Task: estimate the PET-OMat-S (machine-learned potential) result for Nb4Pt in Fmmm, no. 69.
Answer: minimum optical phonon frequency ω_min at the Γ point (imaginary modes negative) 45.38 1/cm

Q: What does PBEsol give for beta-CoGa ([001] axis strained uniaxially by +2%)?
A: The minimum optical phonon frequency ω_min at the Γ point (imaginary modes negative) is 239.7 1/cm.

Task: estimate the PBEsol result for HfRh2Pd in P4/mmm, no. 123.
Answer: minimum optical phonon frequency ω_min at the Γ point (imaginary modes negative) 132.0 1/cm, e-ph resistivity at 300 K (I ∥ ab) 12.41 μΩ·cm, c-axis electron-phonon resistivity at 300 K 12.73 μΩ·cm, e-ph coupling constant 0.298 and electronic MFP λe (T = 300 K) 7.699 nm

Task: estimate the rVV10 result for Mg2H2O3 in P-3m1, no. 164 (uniaxial ε_[11-20] = -3%, ε⊥ = 0).
Answer: minimum optical phonon frequency ω_min at the Γ point (imaginary modes negative) 141.2 1/cm